First-principles data

With GGA-PBEsol, we obtain for Pt4S (space group P-421c) a volume of 15 Å³ per atom. With HSE06+D3, we obtain for C2H4N2Se2 (space group P21/c) a theoretical band gap of 2.6 eV. With GGA-PBEsol, we obtain for Y3CoO (space group P4/mbm) a formation energy of -1.2 eV per atom. With GGA-PBEsol, we obtain for RuCu3Al (space group I4mm) (remark: without LO-TO splitting) a highest zone-center phonon frequency of 303 cm⁻¹. Calculations on Zn3SeTe2 (space group C222) (under biaxial strain of +0.75% in the (001) plane) with r²SCAN yield a mean electron effective mass of 0.08 electron masses. Calculations on Zr2N2Te (space group P-3m1) with PET-OMAD-S (machine-learned potential) yield a formation energy of -1.6 eV per atom. Calculations on ordered Hg0.2Mg0.8S (space group I-4) with HSE06 yield an onset of strong absorption (10 per μm) of 4.054 eV, a reflectance at 589 nm of 13.85 %, a refractive index at 589 nm of 2.186, an extinction coefficient at 589 nm of 0.000, a refractive index at 193 nm of 3.050 and an extinction coefficient at 193 nm of 0.672. Calculations on CSe2 (space group Cmce) with LDA (remark: doubtful: it includes the strain energy of another functional's geometry) yield a formation energy of 0.9 eV per atom. Calculations on ordered Sn2NTe0.5Se0.5 (space group P-6m2) with MS1 yield a formation energy of 0.4 eV per atom. With CHGNet 0.3.0 (machine-learned potential), we obtain for Cr2IrSbO8 (space group Cmmm) (ε_[001] = +0.75%, uniaxial) an energy relative to the unstrained cell of 0.458 meV/atom and a uniaxial stress, positive in tension of 1.769 GPa. With HSE06, we obtain for NiLaO6Br (space group P312) (magnetic ordering: 120° spiral) a net magnetic moment of 0.0 μB per atom. Calculations on AuLiSe (space group Cmcm) with BEEF-vdW (remark: doubtful: it relaxed to a cell whose proportions differ from the given one's by over 8%) yield a formation energy of -0.7 eV per atom.